Calculated properties

crystal; symmetry; case; method; remark; result
amorphous InGaZnO4 with 6.9 OH per nm²; -; reaction O-H* + W(NtBu)2(NMe2)2 → O-W(NtBu)2(NMe2)* + HNMe2 (first ligand exchange), 1.16 nm² cell; r2SCAN+rVV10; "crowded by its periodic images; one patch of a glass that a learned potential made"; "TS bond length of the new H-N bond 1.73 angstrom; TS bond length of the new W-O bond 2.13 angstrom; TS bond length of the scissile O-H bond 1.01 angstrom; TS bond length of the scissile W-N bond 2.08 angstrom; lower bound for the imaginary frequency ν‡ at the saddle point 222 cm^-1"
amorphous In-Zn oxide (In:Zn = 1:2); -; "Zn atom (bonded to 4 O; 3.85 Å from the defect) at an O vacancy holding one H (charge +1; as H on metal; the missing O was bonded to 1 In and 3 Zn; nearest metals Zn at 1.7 Å, In at 1.9 Å, Zn at 2.2 Å, Zn at 2.7 Å and In at 3.3 Å)"; HSE06 on r2SCAN geometries; "such values missed their lab check; a learned potential made the glass; the sign means little, as η is near 1"; C_Q(⁶⁷Zn) 12.8 MHz
the reaction Ir(CH2CHCHCH2)(Cp)* → Ir(CH2CHCHCH2)* + (Cp)* on Ir(111) precovered with 7.4 O per nm²; -; 1.61 nm² cell; optB88-vdW//rev-vdW-DF2; "the same calculation in rev-vdW-DF2 missed its lab check on clean surfaces' barriers; any barrier to entering the layer is left out; DFT didn't follow the whole path"; transition-state energy relative to the gas-phase reactant -0.19 eV
bixbyite In2O3; -; substitutional cobalt impurity at the indium site, on the In site with 6 O neighbours at a mean 2.18 Å, net spin 1 μB at charge +1 and 2 μB at charge 0, in a metastable form at charge 0; DD-r2SCAN + one-dimensional multiphonon theory with HSE06 coupling; "a lower electronic state was found; the host also self-traps holes; such values missed their lab check badly, and real capture can be far faster"; direct non-radiative multiphonon capture cross-section for holes at room temperature, defect initially in charge state 0 1.9e-16 cm²
fluorinated wurtzite ZnO(10-10), with 11.9 F per nm²; -; "surface F atom (bonded to Zn, and to Ta of the adsorbate; 1.0 Å below the adsorbate-free surface's top heavy atom) beside reacted TaCl5 (split into Cl4Ta (on F, O and Zn) and Cl (on Zn)), coverage 0.75 per nm²"; r2SCAN+rVV10; "the surface is metastable, as it has a lower form; other products may be lower"; "d_F-Zn 2.08 angstrom; F(surface)-Ta(adsorbate) bond distance 1.96 angstrom"
baddeleyite (ZrO2); -; substitutional carbon impurity at the oxygen site adjacent to a substitutional nitrogen impurity at the oxygen site, charge +2, spin 1/2, on the O site with 3 Zr at a mean 2.09 Å and the O site with 3 Zr at a mean 2.09 Å, about C1 symmetry; PBEsol on HSE06 geometries; -; "net unpaired spin on all carbon atoms combined 0.34 electrons; net unpaired spin on all nitrogen atoms combined 0.19 electrons; net unpaired spin on all oxygen atoms combined 0.17 electrons; net unpaired spin on all zirconium atoms combined 0.30 electrons"
amorphous phase of In-Ga-Zn-O with 1:3:6 cation stoichiometry; -; Zn atom (bonded to 4 O at 1.93 to 1.98 Å), defect-free, quenched sample 6; DFT-r2SCAN; "such values missed their lab check; a learned potential made the glass"; "C_Q(⁶⁷Zn) -15.6 MHz; η (EFG) 0.49"
interstitial oxygen in amorphous indium zinc oxide (In:Zn = 2:1); -; mean over sites; HSE06 + transition-state theory with r2SCAN prefactors; "a learned potential made the glass; not checked against measurements; it may sooner change its charge at most sites; a lower hop is often missed"; "log10 of the excess oxide-ion jump frequency per second via the lowest-barrier path, q = -2, at 100 °C 0.1; log10 of the excess oxide-ion jump frequency per second via the lowest-barrier path, q = -2, at 250 °C 3.8; log10 of the excess oxide-ion jump frequency per second via the lowest-barrier path, q = -2, at 400 °C 5.8"
6-atom Bi cluster on the bare, p(2×2)-reconstructed Ge(100) surface with buckled dimers; -; lowest form found, unreacted with the surface; DFT-PBEsol; the same calculation in r2SCAN+rVV10 missed its lab check; "average binding energy per atom of the supported cluster, free-atom reference (positive = bound) 3.24 eV; fragmentation energy into adsorbed clusters of 4 and 2 atoms 0.10 eV; fragmentation energy into adsorbed clusters of 3 and 3 atoms 1.20 eV"
distorted cubic TaN(100) without adsorbates; -; "F atom (in CF2; bonded to C; one of 2 alike) of reacted CF3 (split into CF2 (on Ta) and F (on Ta)), coverage 0.65 per nm²"; PBEsol ΔSCF on r2SCAN+rVV10 geometries; "its lab check passed, but had no case like this; the thin slab distorts; the surface is metastable, as it has a lower form; the slab is probably too thin, so it may be 0.4 eV off; other products may be lower"; binding energy of the F 1s photoemission line (zero at the Fermi level, calibrated using one measured line) 685.42 eV
hafnon (HfSiO4); -; substitutional fluorine impurity at the oxygen site adjacent to a substitutional phosphorus impurity at the silicon site, charge +1, spin 1/2, about Cs symmetry, nucleus: O with 1 Si at 1.64 Å and 2 Hf at 2.13 to 2.28 Å, 2.78 Å from the atom with the most spin, mean of 2 alike; DFT-HSE06; this charge is never the stable one; "isotropic ¹⁷O HFCC -22.1 MHz; anisotropic ¹⁷O hyperfine coupling constant b (A∥ = a + 2b) -8.20 MHz; electric quadrupole interaction constant eQV_zz/h of O-17 -2.72 MHz; quadrupole asymmetry parameter 0.71; net spin within the atom's Voronoi cell 0.053 electrons; spin-up minus spin-down s occupation in the atom's PAW sphere 0.003 electrons"
OsAl; Pm-3m; self-supporting film (orientation (111), thickness 1.82 nm), 21 atomic layers, both faces Al-terminated, 300 K, current along [1-21]; PBEsol on rescaled r2SCAN geometries; not checked against measurements; "G_ball/W 19.0 G₀/nm; Sharvin conductance per unit area 0.810 ×10¹⁵ S/m²; ballistic conductance per area normalized to the bulk value 0.587; (σ/τ)/(σ/τ)_bulk at equal constant τ 0.318"